Simulation summary

Crystal & Space group & System & Method & Remark & Average distance from each atom to its closest neighbor [Å] & Film thickness t from the outermost nuclear positions [Å] & Shortest interatomic distance d$_{min}$ [Å] \\
\hline
CrPt$_{3}$ & P6$_{3}$/mmc & (0001) surface, 4.5 Å film & r2SCAN & - & 2.713 & 2.264 & 2.706 \\
YRhAl$_{4}$Ge$_{2}$ & R-3m & (11-20) surface, 10.2 Å film & r2SCAN & - & 2.546 & 8.552 & 2.421 \\
PuCu$_{2}$Si$_{2}$ & I4/mmm & (100) surface, 7.9 Å film & PBEsol & not the ground state & 2.464 & 6.091 & 2.317 \\
Pd$_{2}$Al & Pnma & (001) surface, 3.9 Å film & r2SCAN & - & 2.459 & 2.820 & 2.376 \\
Ti3MoGa2 & Cmmm & (100) surface, 4.3 Å film & r2SCAN & - & 2.640 & 2.483 & 2.482 \\
La2CoMnO6 & P21/c & (010) surface, 8.1 Å film & HSE06 & - & 1.976 & 7.508 & 1.791 \\
gamma′-Ni$_{3}$Al & - & (311) surface, 4.2 Å film & PBEsol & - & 2.356 & 3.041 & 2.333 \\
SrPt$_{2}$GaAl & I-4m2 & (100) surface, 10.5 Å film & r2SCAN & - & 2.643 & 8.343 & 2.465 \\
U$_{2}$Co$_{2}$Sn & P4/mbm & (100) surface, 3.6 Å film & PBEsol & - & 2.446 & 2.522 & 2.430 \\
Y$_{2}$PdAs$_{2}$ & P6$_{3}$mc & (10-10) surface, 3.7 Å film & r2SCAN & - & 2.642 & 5.585 & 2.387 \\
Zr5NbC5 & C2/m & (100) surface, 14.7 Å film & r2SCAN & - & 2.213 & 13.14 & 2.108 \\
TiMnO$_{4}$ & P2/c & (001) surface, 7.3 Å film & HSE06 & not the ground state & 1.834 & 6.380 & 1.787 \\